DFT results

Task: estimate the RPBE on rescaled r2SCAN geometries result for C trapped at a vacancy in Rh (Fm-3m) (remark: not checked against measurements).
Answer: log10 of the vacancy concentration per host atom required to trap 50% of the C at 100 °C -6.6, log10 of the vacancy concentration per host atom required to trap 50% of the C at 400 °C -4.0 and log10 of the vacancy concentration per host atom required to trap 50% of the C at 800 °C -2.8

Q: What does DFT (r2SCAN) give for C trapped at a vacancy of Cu in CuAl2 (I4/mcm) (remark: not checked against measurements)?
A: The log10 of the vacancy concentration per host atom required to trap 50% of the C at 100 °C is -6.9, the log10 of the vacancy concentration per host atom required to trap 50% of the C at 400 °C is -4.5 and the log10 of the vacancy concentration per host atom required to trap 50% of the C at 800 °C is -3.3.

Task: estimate the r2SCAN+rVV10 on rescaled r2SCAN geometries result for C at a vacancy trap on the Si sublattice of orthorhombic TiSi2 (titanium disilicide) (Fddd, #70) (remark: not checked against measurements).
Answer: log10 of the vacancy concentration per host atom required to trap 50% of the C at 100 °C -21.0, log10 of the vacancy concentration per host atom required to trap 50% of the C at 400 °C -11.9 and log10 of the vacancy concentration per host atom required to trap 50% of the C at 800 °C -7.7

Task: estimate the r2SCAN+rVV10 on rescaled r2SCAN geometries result for C at a vacancy trap on the N sublattice of cubic ZrN (zirconium mononitride) (Fm-3m, #225) (remark: not checked against measurements).
Answer: log10 of the vacancy concentration per host atom required to trap 50% of the C at 100 °C -81.8, log10 of the vacancy concentration per host atom required to trap 50% of the C at 400 °C -45.1 and log10 of the vacancy concentration per host atom required to trap 50% of the C at 800 °C -28.0

Task: estimate the PBEsol on rescaled r2SCAN geometries result for C at a vacancy trap on the Al sublattice of cubic NiAl (nickel monoaluminide) (Pm-3m, #221) (remark: not checked against measurements; the lone vacancy reconstructs, with one Ni atom moved from its own site to a site of Al).
Answer: log10 of the vacancy concentration per host atom required to trap 50% of the C at 100 °C -17.9, log10 of the vacancy concentration per host atom required to trap 50% of the C at 400 °C -10.0 and log10 of the vacancy concentration per host atom required to trap 50% of the C at 800 °C -6.3

Task: estimate the r2SCAN+rVV10 on rescaled r2SCAN geometries result for one carbon atom captured by a single vacancy in cubic Mo (molybdenum) (Im-3m, #229) (remark: not checked against measurements).
Answer: log10 of the vacancy concentration per host atom required to trap 50% of the C at 100 °C -23.9, log10 of the vacancy concentration per host atom required to trap 50% of the C at 400 °C -13.4 and log10 of the vacancy concentration per host atom required to trap 50% of the C at 800 °C -8.6

Q: What does DFT (r2SCAN) give for C at a vacancy trap on the Si sublattice of orthorhombic TiSi (titanium monosilicide) (Pnma, #62) (remark: not checked against measurements)?
A: The log10 of the vacancy concentration per host atom required to trap 50% of the C at 100 °C is -34.5, the log10 of the vacancy concentration per host atom required to trap 50% of the C at 400 °C is -19.5 and the log10 of the vacancy concentration per host atom required to trap 50% of the C at 800 °C is -12.6.

Task: estimate the PBEsol on rescaled r2SCAN geometries result for C trapped at a vacancy of Au in AuAl2 (Fm-3m) (remark: not checked against measurements).
Answer: log10 of the vacancy concentration per host atom required to trap 50% of the C at 100 °C -35.6, log10 of the vacancy concentration per host atom required to trap 50% of the C at 400 °C -20.5 and log10 of the vacancy concentration per host atom required to trap 50% of the C at 800 °C -13.5

Task: estimate the r2SCAN+rVV10 on rescaled r2SCAN geometries result for C at a vacancy trap on the Al sublattice of cubic Ni3Al (trinickel aluminide) (Pm-3m, #221) (remark: not checked against measurements; run without spin, though r2SCAN would give the crystal moments).
Answer: log10 of the vacancy concentration per host atom required to trap 50% of the C at 100 °C -4.1, log10 of the vacancy concentration per host atom required to trap 50% of the C at 400 °C -2.9 and log10 of the vacancy concentration per host atom required to trap 50% of the C at 800 °C -2.4

Task: estimate the r2SCAN+rVV10 on rescaled r2SCAN geometries result for C at a vacancy trap on the Ta sublattice of hexagonal TaN (tantalum mononitride) (P-6m2, #187) (remark: not checked against measurements).
Answer: log10 of the vacancy concentration per host atom required to trap 50% of the C at 100 °C -41.5, log10 of the vacancy concentration per host atom required to trap 50% of the C at 400 °C -23.0 and log10 of the vacancy concentration per host atom required to trap 50% of the C at 800 °C -14.4

Q: What does RPBE on rescaled r2SCAN geometries give for C at a vacancy trap on the Al sublattice of cubic Al3Sc (scandium trialuminide) (Pm-3m, #221) (remark: not checked against measurements)?
A: The log10 of the vacancy concentration per host atom required to trap 50% of the C at 100 °C is -2.2, the log10 of the vacancy concentration per host atom required to trap 50% of the C at 400 °C is -1.6 and the log10 of the vacancy concentration per host atom required to trap 50% of the C at 800 °C is -1.3.

Task: estimate the r2SCAN+rVV10 on rescaled r2SCAN geometries result for C at a vacancy trap on the Al sublattice of tetragonal TiAl3 (titanium trialuminide) (I4/mmm, #139) (lowest-energy Al site) (remark: not checked against measurements).
Answer: log10 of the vacancy concentration per host atom required to trap 50% of the C at 100 °C -8.3, log10 of the vacancy concentration per host atom required to trap 50% of the C at 400 °C -5.0 and log10 of the vacancy concentration per host atom required to trap 50% of the C at 800 °C -3.5

Q: What does DFT (r2SCAN) give for one carbon atom captured by a single vacancy in cubic Nb (niobium metal) (Im-3m, #229) (remark: not checked against measurements)?
A: The log10 of the vacancy concentration per host atom required to trap 50% of the C at 100 °C is -6.3, the log10 of the vacancy concentration per host atom required to trap 50% of the C at 400 °C is -3.9 and the log10 of the vacancy concentration per host atom required to trap 50% of the C at 800 °C is -2.8.

Q: What does r2SCAN+rVV10 on rescaled r2SCAN geometries give for C at a vacancy trap on the Al sublattice of tetragonal TiAl (titanium monoaluminide) (P4/mmm, #123) (remark: not checked against measurements; run without spin, though r2SCAN would give the crystal moments)?
A: The log10 of the vacancy concentration per host atom required to trap 50% of the C at 100 °C is -3.5, the log10 of the vacancy concentration per host atom required to trap 50% of the C at 400 °C is -2.2 and the log10 of the vacancy concentration per host atom required to trap 50% of the C at 800 °C is -1.7.

Q: What does r2SCAN+rVV10 on rescaled r2SCAN geometries give for C trapped at a vacancy of Al in RuAl (Pm-3m) (remark: not checked against measurements; the lone vacancy reconstructs, with one Ru atom moved from its own site to a site of Al)?
A: The log10 of the vacancy concentration per host atom required to trap 50% of the C at 100 °C is -15.8, the log10 of the vacancy concentration per host atom required to trap 50% of the C at 400 °C is -8.7 and the log10 of the vacancy concentration per host atom required to trap 50% of the C at 800 °C is -5.5.

Task: estimate the r2SCAN+rVV10 on rescaled r2SCAN geometries result for C trapped at a vacancy of Co in CoAl (Pm-3m) (remark: not checked against measurements; run without spin, though r2SCAN would give the crystal moments).
Answer: log10 of the vacancy concentration per host atom required to trap 50% of the C at 100 °C -7.3, log10 of the vacancy concentration per host atom required to trap 50% of the C at 400 °C -4.5 and log10 of the vacancy concentration per host atom required to trap 50% of the C at 800 °C -3.2

Task: estimate the PBEsol on rescaled r2SCAN geometries result for C trapped at a vacancy in Pd (Fm-3m) (remark: not checked against measurements; run without spin, though r2SCAN would give the crystal moments; a site further from the vacancy may bind it more).
Answer: log10 of the vacancy concentration per host atom required to trap 50% of the C at 100 °C -0.9, log10 of the vacancy concentration per host atom required to trap 50% of the C at 400 °C -0.8 and log10 of the vacancy concentration per host atom required to trap 50% of the C at 800 °C -0.8

Q: What does DFT (r2SCAN) give for C at a vacancy trap on the Si sublattice of orthorhombic Ni2Si (dinickel silicide) (Pnma, #62) (remark: not checked against measurements)?
A: The log10 of the vacancy concentration per host atom required to trap 50% of the C at 100 °C is -20.3, the log10 of the vacancy concentration per host atom required to trap 50% of the C at 400 °C is -11.7 and the log10 of the vacancy concentration per host atom required to trap 50% of the C at 800 °C is -7.7.

Task: estimate the DFT (r2SCAN) result for C trapped at a vacancy of Ru in RuSi (Pm-3m) (remark: not checked against measurements).
Answer: log10 of the vacancy concentration per host atom required to trap 50% of the C at 100 °C -14.8, log10 of the vacancy concentration per host atom required to trap 50% of the C at 400 °C -8.6 and log10 of the vacancy concentration per host atom required to trap 50% of the C at 800 °C -5.8

Task: estimate the RPBE on rescaled r2SCAN geometries result for C at a vacancy trap on the N sublattice of tetragonal Ti2N (dititanium nitride) (P42/mnm, #136) (remark: not checked against measurements; the lowest interstitial has a host atom off its site, which may take a high barrier to reach; in the undisturbed crystal it would dissolve less, bind to vacancies much more strongly and perhaps move faster).
Answer: log10 of the vacancy concentration per host atom required to trap 50% of the C at 100 °C -25.9, log10 of the vacancy concentration per host atom required to trap 50% of the C at 400 °C -14.1 and log10 of the vacancy concentration per host atom required to trap 50% of the C at 800 °C -8.6